First-principles data

triclinic Y₃NiAl₃ (P1̄), copper atom occupying a nickel lattice site, 1 out of 4 | GGA-PBEsol | substitutional energy: 0.53 eV
tetragonal BaVNiP₂ (100) (I4̄m2), 7.7 Å thick layer | HSE (remark: doubtful) | electron affinity: 3.46 eV
tetragonal Sc₂Rh₅P₂ (P4/mmm), neutral native scandium interstitial, relative to the pure elements, supercell of 36 atoms | r²SCAN (remark: doubtful) | defect formation enthalpy ΔH_f: 3.62 eV
AuAsTe (Pca21), sheet, 1 layer | rVV10 | energy of cleavage: 0.49 J m⁻²
orthorhombic Ga₃NP₂ (010) (Imm2), 16.4 Å thick layer | GGA-PBEsol | electron affinity: 4.90 eV
Ca2AgAu3Ge2S4Se4 (P2) | PBEsol+D3(BJ) (remark: doubtful: it includes the strain energy of another functional's geometry) | ΔH_f: -0.54 eV/atom
orthorhombic Au₃InBiSb (Amm2) | HSE | computed band gap: 0.00 eV
Ti3Pt2NiSi3 (P3m1), (11-20) surface, 4.1 Å film | r²SCAN | electron affinity: 4.06 eV
monoclinic In₅Sn₂ (001) (C2/m), 7.4 Å thick layer | r²SCAN | vacuum work function: 4.15 eV
monoclinic Sn₅CdSe₆ (C2/m) | PET-MAD-S 1.6 (machine-learned potential) | volume: 26.7 Å³ per atom
SrSnO3 (Imma) | HSE | computed largest eigenvalue gap in the neighborhood of the Fermi level: 3.418 eV | computed HOMO-LUMO energy gap ΔE_HL: 3.418 eV; vs expt.: SrSnO3 (perovskite, Pnma): optical gap = 4.06 eV
Ga8TeSe5S2 (P1), neutral Ga vacancy (site 3 of 8), 32-atom cell | LDA (remark: doubtful: the moment doesn't fit the electron count, so bands are partly filled on this k-mesh) | net spin magnetization integrated over the cell: 0.507 Bohr magnetons | largest local spin magnetic moment μ_spin: 0.079 Bohr magnetons
monoclinic HfTaSSe₃ (Pm), two-dimensional structure, number of layers: 1 | rev-vdW-DF2 (remark: doubtful) | vacuum work function: 5.15 eV
tetragonal Pt₉InSn₂ (P4/mmm), neutral platinum-on-tin antisite defect, 24-atom simulation cell | r²SCAN | mean radial displacement of the defect's first coordination shell (positive outward): -0.012 Å | maximum atomic displacement in the host lattice: 0.082 Å
rhombohedral Pd₄Ga₃Ge (R3) | HSE | DOS within ~0.4 eV of E_F: 0.188 states/eV per atom
monoclinic Pd₇Cu₅ (100) (C2/m), 3.6 Å thick layer | HSE12s (remark: doubtful: it includes the strain energy of another functional's geometry) | specific surface energy: 1.47 J m⁻²
tetragonal Sr₂Cu (101) (I4/mcm), 10.3 Å thick layer | HSE (remark: doubtful: the cells may differ in a second way, such as a distortion that only some of them made, so their differences needn't come from the stated change) | vacuum work function: 2.54 eV
tetragonal LiCu₃Cl₄ (I4̄2m) | r²SCAN | volume: 19.5 Å³ per atom
monoclinic Mo₃S₃SeTe₂ (Cm) | TM | computed largest eigenvalue gap in the neighborhood of the Fermi level: 0.700 eV | computed HOMO-LUMO energy gap ΔE_HL: 0.700 eV
CoC₄N₂H₄Cl₂, neutral carbon vacancy in a sheet, 26-atom simulation cell | GGA-PBEsol (remark: doubtful) | vacuum work function: 4.32 eV
CsKO (C2/m), (001) surface, 13.5 Å film | HSE | computed band gap: 1.41 eV
1T-VS₂ (P3̄m1), aluminum atom occupying a vanadium lattice site, with 25% aluminum | rVV10 | unit-cell parameter a: 3.343 Å | lattice parameter c: 5.671 Å | doped-site bond distance d_avg, averaged over the 6 nearest neighbours: 2.401 Å | ΔV_atom/V_atom: 3.535 %
CsAgPSe3 (P21/c), neutral Se vacancy (site 3 of 3), 24-atom cell | r²SCAN | maximum atomic displacement in the host lattice: 0.745 Å
MgAuBiTe3 (P21/m), Na substituting for Mg, 1 in 4 | PBEsol+D3(BJ) | DOS within ~0.4 eV of E_F: 0.122 states/eV per atom